DFT results

- Cu (space group Fm-3m, cubic), Ti_Cu–F_Cu defect pair, 108-site supercell, pair separation 4.43 Å, ideal site separation 4.37 Å, 1 common host neighbor: DFT-r2SCAN change in the relaxation volume on pairing 0.0 Å³, largest displacement of a host atom 0.07 Å, Bader charge of Ti 1.39 e, shortest Ti-Cu distance 2.55 Å, displacement of Ti off the lattice site 0.00 Å, Bader charge of F -0.75 e
- Mo (space group Im-3m, cubic), interstitial N paired with Cl substituting for Mo, 108-site cell, 2.78 Å separation, no common host neighbours, N with 5 Mo neighbours: DFT-r2SCAN change in the relaxation volume on pairing 0.8 Å³, largest displacement of a host atom 0.35 Å, Bader charge of Cl -0.77 e, shortest Cl-Mo distance 2.44 Å, displacement of Cl off the lattice site 0.48 Å, Bader charge of N -1.44 e